Relaxed structures from a DFT study of Al on Si's site next to interstitial F in SiO2 (P3221)

They can include metastable forms and reference structures, such as a clean host or a free molecule. Learned potentials proposed many of the starting structures, and made any amorphous part.

A periodic cell (AlFO96Si47, charge -1, net moment 1 μB), relaxed in HSE06:
145
Lattice="-12.4556 4.3147 0 -2.4911 -12.9442 0 7.4733 4.3147 10.9336" pbc="T T T"
Si -6.156 -10.726 0.012
Si -8.65 -6.376 0.033
Si -3.775 -6.255 0.005
Si -8.634 2.309 -0.001
O -2.283 -6.058 0.615
O -4.748 -10.469 0.737
O -9.774 -1.802 0.725
O -4.786 -1.804 0.707
O -12.254 2.498 0.704
O -7.215 2.521 0.727
O -12.247 -6.138 0.797
O -7.242 -6.102 0.761
O -12.27 -2.568 1.009
O -2.218 -11.134 1.126
O -9.729 -6.876 1.116
O -7.276 -2.524 1.09
O -2.292 -2.547 1.079
O -4.742 1.735 1.119
O -9.727 1.857 1.093
O -4.723 -6.67 1.255
Si -1.225 -6.558 1.719
Si -3.63 -10.906 1.825
Si -11.149 -6.623 1.838
Si -8.687 -2.258 1.824
Si -3.7 -2.263 1.808
Si -6.147 2.047 1.839
Si -11.156 2.071 1.8
Si -6.179 -6.511 1.9
O -11.595 -8.004 2.538
O -1.727 -7.895 2.455
O -9.157 -3.619 2.546
O -4.192 -3.608 2.547
O -11.576 0.676 2.486
O -6.624 -7.897 2.589
O -6.66 0.708 2.572
O -1.617 0.678 2.561
O -1.03 -5.404 2.836
O -3.545 -9.737 2.949
O -8.534 -1.091 2.925
O -3.527 -1.094 2.905
O 1.4 -1.099 2.931
O -5.983 3.219 2.935
O -10.972 -5.49 2.972
O -6.124 -5.352 3.023
Si -2.601 -8.61 3.599
Si -0.079 -4.339 3.574
Si -2.583 -0.017 3.645
Si -10.102 4.31 3.632
Si -7.557 -8.63 3.678
Si -10.075 -4.35 3.655
Si -5.119 -4.28 3.684
Si -7.62 0.011 3.666
O -3.526 -7.522 4.344
O -11.073 -3.285 4.334
O -0.996 -3.226 4.286
O -8.578 1.112 4.347
O 1.434 1.135 4.304
O -8.511 -7.552 4.402
O -6.021 -3.164 4.4
O -3.523 1.083 4.352
O -1.603 -9.27 4.687
O 0.832 -5.06 4.689
O -9.121 -5.015 4.773
O -4.164 -5.004 4.766
O -6.715 -0.68 4.804
O -1.689 -0.746 4.776
O -9.213 3.624 4.782
O -4.121 3.606 4.773
Si 1.306 -6.412 5.422
Si -1.209 -2.131 5.449
Si 1.343 2.309 5.406
Si -8.644 -6.372 5.497
Si -3.667 -6.37 5.459
Si -6.199 -2.023 5.528
Si -3.679 2.226 5.481
Si -8.684 2.271 5.471
O -9.702 -1.877 6.07
O 2.773 2.53 6.115
O -7.243 2.568 6.113
O -7.218 -6.099 6.191
O -2.249 -6.102 6.175
O 0.171 -1.856 6.237
O -4.772 -1.724 6.207
O -2.266 2.462 6.216
O -2.34 -2.697 6.45
O 0.275 1.896 6.537
O -4.731 -6.854 6.566
O 0.248 -6.806 6.573
O -7.249 -2.539 6.629
O 2.71 -2.499 6.597
O -4.779 1.778 6.557
O -7.222 6.125 6.622
Si -6.142 -6.582 7.292
Si -1.166 -6.537 7.288
Si -8.716 -2.323 7.283
Si 1.296 -2.257 7.327
Si -3.669 -2.248 7.259
Si -6.216 2.04 7.261
Si 3.783 2.049 7.279
Si -1.126 2.109 7.295
O 3.239 -8.062 7.884
O -6.764 0.731 7.942
O -1.618 -7.895 8.023
O 0.872 -3.632 8.044
O 3.268 0.68 7.954
O -4.145 4.997 7.979
O -4.243 -3.511 8.069
O -1.449 0.76 8.095
O -3.251 -1.057 8.235
O -6.044 3.232 8.349
O 3.728 -5.562 8.437
O -5.976 -5.451 8.418
O -1.041 -5.376 8.396
O 1.407 -1.08 8.426
O 3.854 3.172 8.435
O -1.032 3.31 8.365
Si 2.348 -8.666 9.08
Si -0.085 -4.314 9.142
Al 4.592 -4.238 9.08
Si -2.473 0.029 9.099
Si 2.325 0.056 9.11
Si -5.102 4.301 9.075
Si -0.099 4.377 9.117
Si -5.129 -4.3 9.163
F -5.443 -1.184 9.501
O -3.471 1.113 9.749
O 1.372 1.202 9.733
O 1.447 -7.541 9.801
O -1.012 -3.195 9.832
O 3.615 -3.032 9.801
O -6.033 5.403 9.793
O -1.046 5.477 9.805
O -6.17 -3.405 9.984
O -4.087 -4.955 10.216
O -4.163 3.607 10.189
O 5.779 3.594 10.199
O 0.8 -5.042 10.273
O -1.65 -0.683 10.288
O 3.214 -0.516 10.325
O 0.787 3.681 10.271
O 5.431 -4.902 10.576
Si -6.136 -2.016 10.859
Si -3.686 2.236 10.883
Si 6.265 2.237 10.911
Si 1.266 2.287 10.921

A periodic cell (AlFO96Si47, charge -1, net moment 1 μB), relaxed in HSE06:
145
Lattice="-12.4556 4.3147 0 -2.4911 -12.9442 0 7.4733 4.3147 10.9336" pbc="T T T"
Si -6.298 -10.703 0.018
Si -13.47 -6.362 0.016
Si -8.833 -6.39 0.014
Si -3.801 -6.27 0.014
Si -1.211 -2.052 0.009
O -2.544 -11.089 0.699
O -2.361 -6.054 0.728
O -9.791 -1.816 0.735
O -4.796 -1.775 0.713
O -4.991 -10.298 0.848
O -7.422 -6.163 0.762
O -12.286 2.552 0.785
O -7.278 2.579 0.756
O -12.308 -2.546 0.941
O -9.765 1.839 0.995
O -9.952 -6.868 1.062
O -2.312 -2.566 1.071
O -7.287 -2.488 1.102
O -4.874 1.645 1.074
O -4.858 -6.714 1.157
O -12.672 -6.734 1.395
Si -3.754 -10.847 1.72
Si -1.214 -6.541 1.74
Si -6.29 -6.542 1.845
Si -8.708 -2.276 1.831
Si -3.713 -2.266 1.804
Si -6.23 2.027 1.849
Si -11.123 2.103 1.805
Si -11.214 -6.754 2.049
O -1.662 0.706 2.448
O -1.64 -7.887 2.507
O -9.16 -3.655 2.53
O -4.236 -3.611 2.518
O -11.517 0.714 2.515
O -6.69 -7.917 2.578
O -6.784 0.696 2.559
O -0.963 -5.384 2.836
O -3.434 -9.769 2.873
O -6.182 -5.364 2.943
O -3.502 -1.116 2.917
O 1.558 -1.064 2.914
O -11.04 -5.442 2.969
O -8.598 -1.136 2.967
O -5.986 3.157 2.971
O -8.756 4.861 2.972
Si -2.552 -8.639 3.591
Si -5.168 -4.319 3.628
Si -0.026 -4.317 3.586
Si -2.545 -0.008 3.595
Si -7.572 -8.668 3.692
Si -10.087 -4.353 3.654
Si -7.676 -0.03 3.688
Si -9.994 4.247 3.804
O -3.546 -7.586 4.302
O -0.959 -3.21 4.282
O -3.481 1.067 4.346
O -11.036 -3.258 4.354
O -6.083 -3.229 4.369
O -8.615 1.044 4.431
O 1.498 1.096 4.371
O -8.518 -7.607 4.451
O -1.599 -9.305 4.708
O -4.198 -5.063 4.683
O 0.878 -5.032 4.709
O -1.563 -0.698 4.68
O -9.14 -5.059 4.751
O -6.712 -0.72 4.774
O -4.093 3.584 4.76
O -9.322 3.488 5.047
Si -3.68 -6.411 5.395
Si 1.337 -6.388 5.445
Si -1.117 -2.069 5.407
Si 1.373 2.292 5.445
Si -8.646 -6.392 5.505
Si -6.201 -2.072 5.485
Si -3.639 2.213 5.474
Si -8.703 2.127 5.628
O -2.245 -6.143 6.078
O -9.679 -1.865 6.113
O -4.741 -1.793 6.092
O 2.799 2.559 6.147
O -7.21 -6.086 6.165
O 0.279 -1.834 6.183
O -7.249 2.403 6.244
O -2.218 2.46 6.19
O -2.245 -2.565 6.44
O -4.725 -6.862 6.533
O 0.257 -6.77 6.582
O -7.22 -2.549 6.632
O -4.727 1.769 6.564
O 0.312 1.884 6.583
O -7.202 6.137 6.662
O 2.726 -2.7 6.761
Si -1.196 -6.552 7.234
Si -3.63 -2.202 7.183
Si -6.123 -6.541 7.266
Si -8.676 -2.317 7.31
Si -6.128 1.988 7.349
Si -1.111 2.094 7.3
Si 3.801 2.074 7.316
Si 1.29 -2.289 7.367
O -9.186 -3.732 7.92
O -1.622 -7.927 7.956
O -4.107 -3.507 7.987
O 3.274 0.71 7.988
O -4.123 5.062 7.997
O 0.714 -3.602 8.085
O -3.389 -0.94 8.129
O -6.542 0.67 8.119
O -1.458 0.737 8.076
O -5.933 -5.365 8.342
O -1.173 -5.385 8.344
O 1.423 -1.081 8.429
O -5.975 3.246 8.366
O -1.044 3.297 8.374
O 3.803 -5.547 8.454
O 3.872 3.202 8.467
Si 2.362 -8.633 9.113
Si -0.267 -4.314 9.135
Al 4.688 -4.27 9.149
Si -5.051 -4.232 9.076
Si -2.553 0.058 9.052
Si 2.325 0.061 9.123
Si -5.07 4.353 9.09
Si -0.09 4.376 9.083
O -3.478 1.222 9.67
O 1.467 -7.49 9.813
O -6.041 -3.216 9.803
O -1.221 -3.218 9.818
O 3.703 -3.04 9.804
O 1.363 1.19 9.762
O -6.008 5.451 9.805
O -1.001 5.517 9.752
O -4.097 -4.922 10.183
O -1.767 -0.691 10.243
O 5.774 3.626 10.245
O -4.131 3.691 10.223
O 0.793 3.689 10.244
O 0.591 -5.053 10.275
O 3.219 -0.526 10.326
F -4.681 -1.236 10.352
O -6.882 -0.647 10.601
Si -3.692 2.28 10.86
Si 1.258 2.304 10.925
Si -1.175 6.649 10.885

A periodic cell (AlFO96Si47, charge -2), relaxed in HSE06:
145
Lattice="-12.4556 4.3147 0 -2.4911 -12.9442 0 7.4733 4.3147 10.9336" pbc="T T T"
Si -6.22 -10.703 0.021
Si -8.816 -6.382 0
O -7.396 -6.121 0.727
O -2.354 -6.035 0.708
O -9.802 -1.856 0.694
O -4.81 -1.784 0.718
O -12.279 2.513 0.739
O -7.241 2.583 0.742
O -4.857 -10.385 0.778
O -2.371 -11.307 0.94
O -12.305 -2.569 0.99
O -9.743 1.874 1.02
O -9.912 -6.83 1.076
O -4.843 -6.743 1.087
O -7.295 -2.517 1.059
O -2.318 -2.528 1.082
O -4.808 1.715 1.111
O -12.594 -6.287 1.38
Si -3.66 -10.935 1.735
Si -1.24 -6.559 1.737
Si -6.263 -6.549 1.791
Si -8.71 -2.28 1.795
Si -3.727 -2.267 1.815
Si -11.139 2.087 1.787
Si -6.194 2.057 1.848
Si -11.212 -6.666 2.019
O -6.693 -7.926 2.507
O -1.703 -7.874 2.52
O -9.142 -3.645 2.533
O -4.218 -3.63 2.52
O -11.523 0.68 2.472
O -6.737 0.712 2.545
O -1.722 0.674 2.497
O -11.392 -8.094 2.771
O -0.989 -5.39 2.832
O -3.478 -9.802 2.898
O -6.139 -5.4 2.92
O -8.586 -1.103 2.89
O -3.567 -1.13 2.947
O 1.468 -1.101 2.928
O -6.006 3.19 2.982
O -10.881 -5.542 3.131
Si -2.59 -8.669 3.588
Si -5.152 -4.346 3.626
Si -0.035 -4.327 3.559
Si -7.657 -0.024 3.646
Si -2.609 -0.02 3.63
Si -7.56 -8.634 3.663
Si -10.006 -4.346 3.705
Si -10.048 4.254 3.725
O -3.567 -7.62 4.342
O -0.945 -3.199 4.253
O -8.472 -7.535 4.415
O -10.998 -3.261 4.362
O -6.087 -3.264 4.354
O -8.594 1.051 4.39
O -3.541 1.066 4.37
O 1.467 1.089 4.356
O -1.6 -9.308 4.698
O -4.198 -5.09 4.697
O 0.87 -5.038 4.685
O -6.716 -0.753 4.723
O -1.658 -0.727 4.736
O -4.068 3.622 4.721
O -9.008 -4.959 4.816
O -9.283 3.524 4.933
Si -3.675 -6.433 5.42
Si 1.352 -6.378 5.436
Si -1.167 -2.105 5.415
Si 1.363 2.286 5.428
Si -8.59 -6.351 5.511
Si -6.211 -2.093 5.462
Si -3.646 2.25 5.461
Si -8.698 2.167 5.558
O -2.234 -6.147 6.089
O -9.672 -1.826 6.101
O -4.75 -1.814 6.061
O 2.795 2.539 6.124
O -7.164 -6.107 6.206
O 0.212 -1.835 6.21
O -7.256 2.469 6.185
O -2.214 2.476 6.166
O -2.291 -2.683 6.413
O -4.695 -6.875 6.585
O 0.271 -6.77 6.568
O -7.232 -2.555 6.607
O -4.733 1.864 6.562
O 0.307 1.894 6.581
O -7.189 6.159 6.621
O 2.697 -2.639 6.667
Si -1.17 -6.539 7.238
Si -3.654 -2.228 7.167
Si -6.094 -6.561 7.323
Si -8.671 -2.273 7.311
Si 1.288 -2.267 7.344
Si -6.164 2.012 7.309
Si -1.116 2.132 7.294
Si 3.816 2.077 7.284
O 3.251 -8.006 7.909
O -1.593 -7.903 7.982
O -4.18 -3.481 8.013
O -3.312 -0.912 7.999
O -6.569 0.663 7.995
O 3.312 0.708 7.967
O -4.121 5.036 8.03
O 0.763 -3.585 8.091
O -1.468 0.815 8.123
O -1.115 -5.371 8.344
O -1.046 3.361 8.338
O 3.817 -5.497 8.431
O -5.911 -5.401 8.406
O 1.436 -1.053 8.397
O 3.877 3.211 8.427
O -6.033 3.256 8.356
Si -2.573 0.052 9.028
Si 2.357 -8.622 9.092
Si -0.203 -4.312 9.145
Si -5.099 -4.2 9.138
Si 2.35 0.073 9.1
Si -5.106 4.329 9.094
Si -0.09 4.409 9.087
Al -7.656 0.022 9.198
O 3.769 -2.985 9.704
O -3.544 1.161 9.678
O 1.391 1.22 9.716
O 1.431 -7.515 9.81
O -1.175 -3.238 9.837
O -6.045 5.432 9.804
O -0.997 5.549 9.763
O -6.157 -3.29 9.882
F -4.624 -1.516 10.097
O -4.077 -4.88 10.208
O -1.762 -0.707 10.194
O -4.184 3.64 10.225
O 5.766 3.617 10.213
O 0.775 3.695 10.248
O 0.676 -5.047 10.271
O 3.216 -0.51 10.32
O -6.846 -0.61 10.562
Si -6.06 -1.968 10.932
Si 3.701 -1.961 10.889
Si -3.731 2.232 10.861
Si 1.256 2.303 10.903
Si 6.249 2.264 10.926
Si -1.161 6.688 10.897

A periodic cell (AlFO96Si47, charge -1, net moment 1 μB), relaxed in DD-r2SCAN (41.7% exact exchange):
145
Lattice="-12.2604 4.2471 0 -2.4521 -12.7414 0 7.3562 4.2471 10.7833" pbc="T T T"
Si -6.177 -10.514 0.018
Si -8.642 -6.266 0.016
Si -3.714 -6.153 0.021
Si -6.098 -1.962 0.003
Si -1.176 -1.981 0.027
Si -13.239 -6.244 0.084
O -7.199 -6.051 0.674
O -2.252 -5.968 0.661
O -9.576 -1.764 0.691
O -4.666 -1.745 0.677
O -12.031 2.53 0.737
O -7.107 2.523 0.693
O -2.408 -10.933 0.811
O -4.834 -10.145 0.774
O -12.048 -2.501 1.008
O -9.554 1.785 1.035
O -9.657 -6.785 1.129
O -7.119 -2.451 1.138
O -2.217 -2.511 1.122
O -4.733 1.622 1.108
O -4.695 -6.614 1.208
O -12.353 -6.836 1.314
Si -3.673 -10.714 1.715
Si -1.182 -6.467 1.734
Si -6.154 -6.463 1.815
Si -8.554 -2.256 1.815
Si -3.64 -2.253 1.797
Si -10.929 2.049 1.79
Si -6.115 1.972 1.822
Si -10.961 -6.738 2.047
O -1.664 -7.811 2.446
O -4.19 -3.604 2.448
O -1.691 0.647 2.391
O -6.608 -7.838 2.482
O -9.047 -3.633 2.458
O -6.695 0.644 2.489
O -11.384 0.669 2.454
O -3.437 -9.66 2.903
O -10.894 -5.41 2.943
O -6.106 -5.327 2.945
O -0.998 -5.341 2.859
O -3.486 -1.15 2.949
O 1.537 -1.088 2.921
O -8.48 -1.156 2.977
O -5.92 3.072 2.966
O -8.55 4.708 2.993
Si -7.476 -8.527 3.631
Si -2.563 -8.509 3.566
Si -9.971 -4.29 3.591
Si -5.114 -4.251 3.583
Si -0.068 -4.249 3.553
Si -7.574 -0.024 3.645
Si -2.544 -0.014 3.569
Si -9.836 4.171 3.783
O -3.531 -7.428 4.244
O -10.918 -3.179 4.24
O -0.981 -3.123 4.214
O -8.392 -7.43 4.343
O -6.015 -3.13 4.269
O -8.496 1.079 4.341
O -3.465 1.081 4.278
O 1.482 1.125 4.265
O -1.613 -9.127 4.698
O -9.037 -4.932 4.722
O -4.156 -4.933 4.67
O 0.835 -4.918 4.689
O -1.552 -0.641 4.666
O -4.046 3.577 4.722
O -6.619 -0.658 4.758
O -9.233 3.46 5.074
Si -3.619 -6.275 5.348
Si -8.504 -6.26 5.429
Si 1.313 -6.285 5.363
Si -6.088 -2.015 5.415
Si -1.074 -2.005 5.354
Si -3.564 2.215 5.404
Si 1.359 2.267 5.378
Si -8.552 2.111 5.568
O -2.169 -6.036 5.976
O -9.492 -1.872 5.977
O -4.619 -1.774 5.987
O -7.066 -5.97 6.061
O 0.346 -1.814 6.067
O -7.086 2.39 6.119
O -2.127 2.444 6.063
O 2.786 2.519 6.053
O -2.144 -2.486 6.435
O -4.614 -6.713 6.52
O 0.288 -6.684 6.528
O -4.594 1.772 6.533
O 0.344 1.807 6.525
O -7.067 -2.51 6.574
O -7.055 6.029 6.594
O 2.748 -2.691 6.724
Si -1.169 -6.483 7.145
Si -3.566 -2.21 7.108
Si -6.036 -6.432 7.195
Si -8.536 -2.313 7.198
Si -6.017 1.958 7.249
Si -1.089 2.008 7.198
Si 3.755 2.015 7.225
Si 1.298 -2.288 7.276
O -1.637 -7.861 7.807
O -9.052 -3.716 7.793
O -4.046 -3.562 7.805
O 0.687 -3.601 7.935
O -1.519 0.64 7.889
O 3.213 0.657 7.865
O -4.09 4.958 7.869
O -6.467 0.628 7.952
O -3.432 -1.028 8.157
O 3.686 -5.488 8.341
O -1.17 -5.362 8.285
O -5.919 -5.289 8.305
O -5.919 3.169 8.307
O -1.036 3.152 8.318
O 1.387 -1.108 8.355
O 3.8 3.111 8.39
Si 2.3 -8.495 8.995
Si -0.282 -4.254 9.015
Si -4.99 -4.156 8.954
Al 4.553 -4.185 8.966
Si -2.566 0.039 8.95
Si 2.27 0.053 9.011
Si -5.025 4.295 8.984
Si -0.117 4.282 8.963
O -3.44 1.25 9.518
O 1.402 -7.336 9.631
O -1.215 -3.122 9.641
O -5.869 -3.009 9.599
O 3.608 -2.957 9.642
O 1.321 1.198 9.611
O -1.021 5.44 9.582
O -5.947 5.417 9.652
O -4.069 -4.828 10.082
O -4.102 3.673 10.135
O 0.772 3.665 10.144
O 0.567 -4.929 10.184
O -1.756 -0.637 10.155
O 3.153 -0.485 10.229
O 5.657 3.625 10.159
O -6.795 -0.589 10.421
F -4.642 -0.997 10.458
Si -3.617 2.273 10.73
Si -1.145 6.543 10.735

A periodic cell (AlFO96Si47, charge -2), relaxed in DD-r2SCAN (41.7% exact exchange):
145
Lattice="-12.2604 4.2471 0 -2.4521 -12.7414 0 7.3562 4.2471 10.7833" pbc="T T T"
Si -6.11 -10.518 0.032
Si -8.668 -6.266 0.007
Si -13.323 -6.135 0.018
Si -1.201 -2.003 0.005
O -2.274 -5.941 0.646
O -4.723 -10.242 0.731
O -7.234 -6.025 0.684
O -9.614 -1.842 0.653
O -4.698 -1.761 0.68
O -12.045 2.464 0.7
O -7.075 2.551 0.711
O -2.258 -11.118 1.031
O -12.079 -2.564 1.012
O -9.705 -6.746 1.108
O -4.721 -6.648 1.117
O -7.145 -2.495 1.083
O -2.245 -2.504 1.114
O -9.541 1.849 1.074
O -4.682 1.69 1.153
O -12.318 -6.072 1.33
Si -3.594 -10.792 1.743
Si -1.224 -6.499 1.706
Si -6.154 -6.482 1.773
Si -8.571 -2.284 1.776
Si -3.667 -2.263 1.799
Si -10.96 2.015 1.778
Si -6.086 2.002 1.84
Si -11.019 -6.583 2.01
O -6.616 -7.86 2.437
O -1.744 -7.801 2.443
O -11.365 0.597 2.396
O -1.718 0.608 2.444
O -9.029 -3.649 2.47
O -4.188 -3.62 2.464
O -6.657 0.652 2.476
O -8.845 4.713 2.657
O -1.007 -5.369 2.832
O -3.484 -9.695 2.933
O -6.069 -5.379 2.932
O -3.547 -1.157 2.948
O -8.481 -1.14 2.893
O 1.387 -1.157 2.961
O -5.944 3.096 3.002
O -10.685 -5.552 3.191
Si -0.063 -4.283 3.507
Si -7.467 -8.504 3.627
Si -2.598 -8.538 3.557
Si -5.111 -4.288 3.592
Si -7.569 -0.033 3.599
Si -2.603 -0.033 3.593
Si -9.859 -4.298 3.68
Si -9.939 4.171 3.681
O -0.952 -3.123 4.143
O -3.55 -7.466 4.281
O -8.353 -7.372 4.331
O -10.855 -3.2 4.277
O -6.048 -3.188 4.261
O -8.489 1.071 4.292
O -3.516 1.081 4.286
O 1.417 1.099 4.28
O -1.593 -9.124 4.666
O -4.165 -4.968 4.694
O 0.828 -4.939 4.66
O -6.641 -0.708 4.705
O -1.672 -0.701 4.722
O -4.028 3.6 4.709
O -8.858 -4.827 4.812
O -9.139 3.513 4.893
Si -1.143 -2.079 5.339
Si -3.607 -6.305 5.373
Si 1.338 -6.277 5.367
Si -6.116 -2.052 5.392
Si -3.577 2.227 5.4
Si 1.358 2.275 5.363
Si -8.43 -6.227 5.454
Si -8.547 2.154 5.477
O -4.638 -1.817 5.93
O -2.149 -6.044 5.98
O -9.478 -1.817 5.982
O 2.801 2.501 6.015
O -6.994 -6.017 6.109
O 0.244 -1.824 6.094
O -7.095 2.421 6.065
O -2.134 2.428 6.057
O -2.219 -2.697 6.348
O 0.311 -6.679 6.527
O -4.614 1.82 6.527
O 0.354 1.884 6.543
O -4.561 -6.755 6.574
O 2.697 -2.594 6.602
O -7.079 -2.52 6.569
O -7.028 6.059 6.577
Si -3.586 -2.234 7.06
Si -1.139 -6.462 7.151
Si -8.533 -2.267 7.219
Si 1.279 -2.26 7.247
Si -6.06 1.947 7.218
Si 3.771 2.02 7.193
Si -1.081 2.086 7.211
Si -5.981 -6.481 7.257
O 3.18 -7.923 7.787
O -1.598 -7.822 7.849
O 3.241 0.655 7.832
O 0.742 -3.582 7.947
O -4.155 -3.459 7.896
O -3.252 -0.931 7.884
O -6.503 0.602 7.859
O -4.073 4.909 7.906
O -1.436 0.765 8.003
O 3.699 -5.448 8.348
O -1.117 -5.336 8.282
O 1.379 -1.071 8.315
O -5.971 3.159 8.285
O -1.072 3.284 8.273
O -5.858 -5.355 8.368
O 3.793 3.119 8.355
Si -2.557 0.05 8.904
Si 2.287 -8.489 8.982
Si -0.216 -4.249 9.029
Si -5.059 -4.129 9.043
Si 2.281 0.07 8.976
Si -5.06 4.254 8.984
Si -0.122 4.347 8.979
Al 4.669 -4.23 9.073
O 3.663 -2.906 9.538
O -3.516 1.183 9.499
O 1.366 -7.367 9.649
O 1.342 1.235 9.553
O -5.985 5.385 9.637
O -1.007 5.509 9.615
O -1.174 -3.145 9.662
O -6.095 -3.193 9.756
F -4.598 -1.422 9.898
O -4.042 -4.755 10.131
O -1.783 -0.662 10.109
O -4.161 3.611 10.142
O 5.643 3.6 10.129
O 0.65 -4.927 10.184
O 3.132 -0.472 10.213
O 0.733 3.671 10.154
O -6.8 -0.567 10.456
Si 3.645 -1.914 10.739
Si -3.672 2.202 10.715
Si 1.241 2.281 10.759
Si -1.13 6.613 10.772

A periodic cell (AlFO96Si47, charge -1, net moment 1 μB), relaxed in r2SCAN:
145
Lattice="-12.2978 4.2601 0 -2.4596 -12.7802 0 7.3787 4.2601 10.8319" pbc="T T T"
Si -6.209 -10.521 0.012
Si -8.683 -6.27 0.006
Si -3.719 -6.178 0.024
Si -6.108 -1.962 0.004
Si -1.171 -1.977 0.028
Si -13.259 -6.215 0.052
O -2.46 -11.021 0.72
O -7.218 -6.083 0.661
O -2.238 -5.978 0.657
O -9.56 -1.757 0.66
O -4.651 -1.732 0.655
O -7.099 2.544 0.677
O -12.04 2.552 0.725
O -4.856 -10.112 0.764
O -12.046 -2.494 1.037
O -9.714 -6.796 1.125
O -2.196 -2.529 1.15
O -4.725 1.621 1.135
O -9.55 1.785 1.07
O -4.694 -6.661 1.23
O -7.104 -2.476 1.172
O -12.454 -6.831 1.343
Si -3.705 -10.74 1.697
Si -1.17 -6.486 1.748
Si -6.176 -6.507 1.821
Si -8.569 -2.277 1.82
Si -3.646 -2.266 1.804
Si -10.954 2.039 1.805
Si -6.132 1.967 1.835
Si -11.025 -6.752 2.055
O -9.084 -3.674 2.441
O -4.212 -3.636 2.435
O -11.413 0.63 2.438
O -1.714 0.637 2.356
O -6.635 -7.903 2.481
O -1.636 -7.855 2.454
O -6.721 0.611 2.472
O -3.415 -9.716 2.908
O -1.028 -5.363 2.904
O -10.959 -5.434 2.991
O -6.15 -5.366 2.968
O -8.528 -1.185 3.012
O -3.517 -1.164 2.981
O 1.513 -1.123 2.976
O -5.969 3.057 3.016
O -8.59 4.694 2.973
Si -2.557 -8.537 3.581
Si -10.016 -4.293 3.611
Si -5.146 -4.269 3.592
Si -0.077 -4.253 3.573
Si -2.568 0.001 3.574
Si -7.524 -8.554 3.658
Si -7.606 -0.031 3.66
Si -9.869 4.17 3.812
O -3.564 -7.454 4.236
O -10.969 -3.152 4.239
O -0.994 -3.086 4.193
O -8.453 -7.425 4.336
O -6.062 -3.134 4.267
O -8.54 1.095 4.338
O -3.503 1.119 4.262
O 1.472 1.126 4.284
O -1.613 -9.138 4.747
O -4.17 -4.933 4.699
O 0.825 -4.891 4.75
O -1.556 -0.59 4.695
O -9.072 -4.908 4.77
O -6.638 -0.639 4.798
O -4.089 3.619 4.791
O -9.227 3.495 5.123
Si -3.624 -6.296 5.361
Si 1.323 -6.283 5.396
Si -6.104 -2.02 5.438
Si -1.065 -1.977 5.364
Si -3.578 2.231 5.436
Si 1.375 2.274 5.414
Si -8.526 -6.26 5.455
Si -8.564 2.111 5.6
O -2.146 -6.059 5.964
O -9.496 -1.856 5.993
O -4.608 -1.782 5.985
O -7.059 -5.972 6.059
O 0.376 -1.784 6.066
O -2.107 2.47 6.056
O 2.826 2.53 6.071
O -7.077 2.359 6.153
O -2.116 -2.488 6.47
O -4.6 -6.744 6.565
O 0.315 -6.715 6.587
O -7.066 -2.531 6.625
O -4.573 1.742 6.599
O 0.371 1.804 6.587
O -7.043 6.042 6.654
O 2.766 -2.717 6.762
Si -3.564 -2.231 7.13
Si -6.045 -6.455 7.223
Si -1.173 -6.517 7.171
Si -8.555 -2.321 7.239
Si -1.093 2.008 7.226
Si 1.301 -2.299 7.301
Si -6.019 1.921 7.314
Si 3.779 2.01 7.269
O -1.65 -7.914 7.822
O -9.085 -3.749 7.81
O -4.033 -3.62 7.798
O 0.661 -3.631 7.932
O -1.541 0.615 7.886
O 3.233 0.629 7.893
O -4.109 4.952 7.875
O -6.462 0.575 8.024
O -3.469 -1.055 8.212
O -1.218 -5.392 8.33
O 3.684 -5.521 8.409
O -5.95 -5.314 8.36
O 1.371 -1.127 8.412
O -1.073 3.147 8.375
O -5.946 3.152 8.376
O 3.792 3.107 8.456
Si 2.298 -8.516 9.039
Si -0.318 -4.259 9.04
Si -4.992 -4.166 8.981
Si -2.592 0.043 8.982
Si -5.044 4.31 9.023
Si -0.134 4.292 9.004
Al 4.591 -4.242 9.081
Si 2.272 0.047 9.057
O -3.469 1.28 9.533
O -1.263 -3.107 9.65
O -5.849 -2.968 9.596
O 1.31 1.212 9.637
O -1.048 5.471 9.607
O 1.388 -7.337 9.66
O 3.618 -2.962 9.67
O -5.982 5.45 9.675
O -4.079 -4.815 10.15
O 0.537 -4.912 10.238
O -1.753 -0.598 10.208
O -4.098 3.725 10.197
O 0.764 3.697 10.209
O 5.674 3.664 10.227
O 3.156 -0.475 10.302
F -4.59 -0.968 10.539
O 5.444 -4.88 10.552
Si -3.61 2.301 10.773
Si -1.14 6.573 10.785
